Computed values

crystal & method & remark & adatom binding energy relative to the free atom (negative = bound) [eV] \\
\hline
Hf adatom on Cu(100) & r²SCAN+rVV10 & this method missed its lab check on metal adatoms & -4.760 \\